Calculated properties

cassiterite (stannic oxide), Zn(Sn) defect by DD-RSH-CAM -> max. stable charge state q 2 e, q_min (lowest stable charge state) -2 e
SiH(CF₃)⁻ + H dissociation channel of electron attachment to an isolated SiH₂(CF₃) molecule by B2GP-PLYP-D3(BJ)//ωB97X-D3(BJ) (remark: not checked against measurements) -> thermochemical onset at 0 K 1.11 eV
wurtzite Al0.67Sc0.33N with Ti on 8.33% of the cation sites and C on 8.33% of the anion sites, stress-free, one quasi-random Al28Sc16Ti4C4N44 cell by r2SCAN+rVV10 -> longitudinal acoustic velocity along c (open circuit) 8.44 km s⁻¹
Pca2_1 Hf₀.₅Zr₀.₅O₂ (001) slab in vacuum (6 cation layers), polar axis c, Hf and Zr in alternate planes, 1×2 cell, with 2 × (OH⁻ added on the positive face and H⁺ added on the negative face), doped with 2 Y for Hf and 1 O vacancy per 53 Å² cell, dopants in the outermost cation layer at the polarization's positive face by r2SCAN+rVV10 (remark: this method missed its lab check; includes a lasting rearrangement of the host; the doped film is only metastable with the dopants in the middle; includes a lasting rearrangement of the host with the dopants in the middle) -> E_seg (vs. film center, negative = favorable) -0.323 eV per Y
quartz (silicon dioxide) in P3₂21, no. 154, Liᵢ defect by HSE06 (remark: a lower state may be missing; this method missed its lab check on levels) -> zero-phonon transition energy for hole capture by the q = 0 defect 7.44 eV, Franck-Condon shift dFC for capture of a hole by a center of charge 0 3.18 eV, average phonon energy for hole capture in charge state 0 70 meV, lower-bound estimate of the Huang–Rhys parameter S for hole trapping in charge state 0 45.5, crossing-point barrier for nonradiative multiphonon hole capture by the center in charge state 0 1.43 eV, PL peak position for radiative hole capture by the 0 charge state 4.26 eV
reaction Al(acac)(CH3)* → Al(acac)* + CH3* on Rh(211), acac: acetylacetonate by r2SCAN+rVV10//rev-vdW-DF2 (remark: this method puts whole depositions too far uphill; the slab's lower magnetic state isn't used) -> ΔrE for separately adsorbed species -0.40 eV
amorphous ternary oxide containing indium and gallium in a mole ratio of 2 to 1, In atom (bonded to 5 O and 1 H; to 6 O without the defect; 1.97 Å from the defect) at an O vacancy holding one H (charge +1; as H on metal; the missing O was bonded to 2 In and 1 Ga; nearest metals In at 1.9 Å, In at 2.1 Å, Ga at 2.6 Å, Ga at 3.1 Å and Ga at 3.3 Å) by r²SCAN (remark: such values missed their lab check, which had only other elements; a learned potential made the glass; the sign means little, as η is near 1) -> ¹¹⁵In NQCC (C_Q) 195 MHz, electric-field-gradient (EFG) asymmetry η 0.99
clean Si(001)-2×1, with one As atom just under the site, reaction GeH4(g) → GeH3* + H* (dissociative adsorption) at the two atoms of one dimer (bare Si and bare Si), 2.36 nm² cell by r2SCAN+rVV10 (remark: not checked against measurements) -> E_ads of the unreacted molecule (negative = bound) -0.43 eV, reaction energy relative to the separated reactants -2.21 eV
wurtzite AlN alloyed with Li and Si at 2.08% and 4.17% of the cation sites, respectively, stress-free, one quasi-random Al45Si2LiN48 cell by r²SCAN -> κ⊥ (static, perpendicular to c, fixed strain) 7.87, ε33^S (static) 9.32
gallium(III) phosphide (GaP) in F-43m, no. 216, Y_Ga at the (111) intrinsic stacking fault, charge 0 by PBEsol on rescaled r2SCAN geometries (VASP) (remark: not checked against measurements) -> segregation energy at the site closest to the fault plane (negative = bound) -0.179 eV
Hf dopant on the Zr site at the 180° (100) domain wall in orthorhombic Pca2_1 ZrO₂, with the tetragonal pattern reversed and the polar layers in register, charge 0, defect at (0, 0, 0) of the non-polar parent's cell, one defect per 51 Å² of wall, wall moving with oxygen crossing the cation plane by PBEsol on r2SCAN+rVV10 geometries (remark: not checked against measurements) -> activation energy of the single wall step that crosses the defect, taken in the easier direction 0.100 eV, barrier to the wall stepping through the defect in the less favourable direction 0.117 eV, overall DW propagation barrier across the defect site (easier direction) 0.127 eV, Ea for domain-wall motion past the defect (overall, hard direction) 0.130 eV, ΔE‡ for motion of the undefected domain wall, same area of wall 0.086 eV
amorphous InGaZnO₄, O atom (bonded to 2 In and 1 Ga; 3.61 Å from the defect) at an O vacancy (charge +2; the missing O was bonded to 2 In and 1 Zn; nearest metals In at 2.2 Å, Ga at 2.4 Å, Zn at 2.7 Å, Ga at 3.0 Å and In at 3.0 Å) by HSE06 on r2SCAN geometries (remark: such values missed their lab check; a learned potential made the glass; the sign means little, as η is near 1) -> ¹⁷O quadrupole coupling constant (C_Q) 4.30 MHz
H interstitial (H_i) near the interface, o-HfO₂(100) on a-SiO₂, 0.8 Å into the amorphous SiO2 from interface 2, bonded to 1 O at charge +1, bonded to 2 Hf at charge -1 by TASK (remark: one site in one model; a metastable level in HSE06; the H stays a proton, with its electrons on the stack's own atoms; its depth differs with its charge; the same calculation in HSE06 missed its lab check) -> trap level Et(0/-1) referenced to EV of orthorhombic HfO₂ 2.16 eV
gaseous tetraisopropoxohafnium (Hf(OiPr)4), C atom (bonded to H, O and 2 C; one of 4 alike), isolated molecule by PBEsol ΔSCF on r2SCAN+rVV10 geometries (remark: its lab check passed, but lacked some of these elements) -> EB(C 1s) (E_vac = 0, calibrated to one experimental line) 291.82 eV, C 1s chemical shift referenced to the carbon atom bonded to 4 H in the free CH₄ molecule 0.98 eV
silicon nitride (Si₃N₄), Si recoil, β-Si3N4 structure, bonded to 4 N, 182-atom cell at 0 K, kicked about 3° off the line of one of its bonds, away from that neighbour, 68° from pointing at a bonded neighbour, 87° from the c axis, on a line that passes 1.4 Å from the N atom 4.8 Å ahead by r2SCAN molecular dynamics -> greatest distance of the primary recoil atom from its original site for an initial kinetic energy of 11.9 eV 2.06 angstrom, greatest distance of the primary recoil atom from its original site for an initial kinetic energy of 14.3 eV 2.30 angstrom, greatest distance of the primary recoil atom from its original site for an initial kinetic energy of 17.2 eV 2.64 angstrom, greatest distance of the primary recoil atom from its original site for an initial kinetic energy of 20.6 eV 3.22 angstrom, greatest distance of the primary recoil atom from its original site for an initial kinetic energy of 24.8 eV 3.80 angstrom, greatest distance of the primary recoil atom from its original site for an initial kinetic energy of 29.7 eV 4.17 angstrom
rock-salt YSb in Fm-3m, r2SCAN structure by PBEsol + Boltzmann transport with a constant relaxation time (remark: the same calculation in r2SCAN missed its lab check on Hall coefficients for a constant mean free path; without dispersion, so weakly bound layers or chains may lie too far apart; the mean Hall coefficient's sign depends on the scattering that is assumed) -> 295 K ordinary Hall coeff. (low field, − for electrons, + for holes) 0.557 ×10⁻¹⁰ m³/C